DFT results

Crystal  Space group  Method  Energy of formation [eV/atom]  observed
La₂Ir₂Sn  Immm, No. 71  r2SCAN meta-GGA  -0.8  -
C15H11N3O3  P-1  r2SCAN+rVV10  0.0  -
BaSiO3  P-1  r2SCAN meta-GGA  -3.2  BaSiO3 (P212121): formation enthalpy = -1623.6 kJ/mol (298 K)
NiCuP  P4/nmm, No. 129  r2SCAN meta-GGA  -0.3  -
YSc2Ni9  R-3m  r2SCAN meta-GGA  -0.4  -
TiPt₂Au  P4/mmm, No. 123  r2SCAN meta-GGA  -0.7  -
RbV(SO4)2  R-3  r2SCAN+U  -2.0  -
Ti₂WSn  P4/mmm, No. 123  r2SCAN meta-GGA  -0.2  -
La8PTe4S3  R-3m  r2SCAN+rVV10  -2.1  -
Mg₆In₅Ge  P2/m, No. 10  r2SCAN meta-GGA  -0.1  -
C₁₆H₁₀O₅  Pc, No. 7  r2SCAN+rVV10  -0.3  -
Ag2NpSe3  P31m  r2SCAN+rVV10  -0.8  -
MgAg2Zn  Fm-3m  r2SCAN meta-GGA  -0.1  -
RbPdHBr₆  P1̄, No. 2  r2SCAN+rVV10  -0.7  -
RaGdAuSe₃  Cmcm, No. 63  r2SCAN+rVV10  -1.7  -
Pa₅NpN₆  C2/m, No. 12  r2SCAN meta-GGA  -1.8  -
Na₂LiBiMg₂O₆  C2/m, No. 12  r2SCAN meta-GGA  -2.0  -
barium tin oxide  R3̄m, No. 166  r2SCAN meta-GGA  -2.3  -
KNaTiF6  P312  r2SCAN meta-GGA  -3.5  -
Nb₂MoRh  P4/mmm, No. 123  r2SCAN meta-GGA  -0.3  -
C₃H₃Cu₃I₃N₃  Pnma, No. 62  r2SCAN+rVV10  -0.1  -
LaCo₆Ge₄  P6̄m2, No. 187  r2SCAN meta-GGA  -0.2  -
Y₃GaO  Cmcm, No. 63  r2SCAN meta-GGA  -1.6  -
Na₄HgBr₄  I4/m, No. 87  r2SCAN+rVV10  -1.5  -